Calculated properties

formula  case  functional  remark  result
Si(110) surface capped with one H per outermost atom and then modified by adding HCl at an areal density of 2.4 nm⁻²  recoil ejection of SiHCl2 from the surface, kick along the outward normal to the group SiHCl2 as a whole, which has 1 Si-Si bond to the surface and whose Si lies 1.19 Å below the highest atom, 1.25 nm² cell at 0 K, one trajectory after a recoil of 6.352 eV, the departing fragment being the kicked atoms with any ligands that hung on them, less any that have broken away  r2SCAN molecular dynamics  -  KE_⊥ of the departing fragment at 145.99 fs 1.15 eV; KE_⊥ of the departing fragment at 187.79 fs 0.34 eV
originally bare monoclinic ZrO2(-111) on which O has been replaced by 2 Cl at 3.0 per nm²  recoil ejection of ZrCl from the surface, one trajectory at a recoil energy of 21.91 eV, collective outward-normal kick to ZrCl including bridging ligands, 4 Zr-O, 1 Zr-Cl and 1 Cl-Zr surface bonds, Zr 2.35 Å below the highest atom, 1.33 nm² cell, 0 K, departing species defined as the kicked atoms and any ligands hanging on them, excluding any that split off  r2SCAN molecular dynamics  -  KE_⊥ of the departing fragment at 89.89 fs 3.28 eV; KE_⊥ of the departing fragment at 112.39 fs 3.31 eV; KE_⊥ of the departing fragment at 136.26 fs 1.57 eV; KE_⊥ of the departing fragment at 173.95 fs 0.85 eV; KE_⊥ of the departing fragment at 224.61 fs 0.28 eV; KE_⊥ of the departing fragment at 302.43 fs 0.27 eV
clean Ru(0001) + 1.3 O/nm²  recoil ejection of RuO from the surface, outward normal recoil on the RuO moiety as a whole, bridging ligands shared with neighbours included, surface coordination 9 Ru-Ru/2 O-Ru, Ru 1.09 Å down from the highest atom, 0.76 nm² surface cell, 0 K, 10.3 eV, one trajectory, ejecta defined as the kicked atoms with ligands still bound, less any that have separated  r2SCAN molecular dynamics  -  KE_⊥ of the departing fragment at 167.72 fs 0.70 eV
fluorinated monoclinic HfO2(-111), with 18.3 F per nm²  recoil ejection of HfF from the surface, kick along the outward normal to the group HfF as a whole with ligands that it shared with its neighbours, which has 4 Hf-O, 3 Hf-F and 1 F-Hf bonds to the surface and whose Hf lies 2.72 Å below the highest atom, 1.31 nm² cell at 0 K, one trajectory after a recoil of 22.25 eV, the departing fragment being the kicked atoms with any ligands that hung on them, less any that have broken away  r2SCAN molecular dynamics  may be off, as the trajectory didn't conserve energy well  KE_⊥ of the departing fragment at 12.83 fs 19.60 eV; KE_⊥ of the departing fragment at 23.25 fs 16.61 eV; KE_⊥ of the departing fragment at 36.81 fs 13.82 eV; KE_⊥ of the departing fragment at 50.22 fs 11.81 eV; KE_⊥ of the departing fragment at 64.62 fs 11.85 eV; KE_⊥ of the departing fragment at 79.71 fs 11.50 eV